Computed values

| Crystal | Symmetry | Case | Theory | Result |
|---|---|---|---|---|
| Ti3MnFe2 | P4/mmm | under 4 GPa | DFT (LDA) | magnetization M 0.0 μB per atom |
| CoPdNi4 | Cmmm | +0.75% biaxial strain parallel to (001) | PBEsol+DMFT | largest long-lived d-shell local moment in the paramagnetic state 1.663 μB; largest instantaneous d-shell magnetic moment 1.894 μB |
| CdAl4As4S | R3m | +1% biaxial strain in the (10-10) plane | DFT-r2SCAN | minimum optical phonon frequency ω_min at the Γ point (imaginary modes negative) 42.37 cm-1 |
| Ba2N2Cl | C2/c | - | DFT-PBEsol | minimum optical phonon frequency ω_min at the Γ point (imaginary modes negative) 66.02 cm-1 |